DFT results

crystal	space group	system	method	remark	formation enthalpy [eV]
Mg3Sb2	P-3m1	neutral Li interstitial, 45-atom cell, Mg-rich	rev-vdW-DF2	doubtful: it includes the strain energy of another functional's geometry	-0.16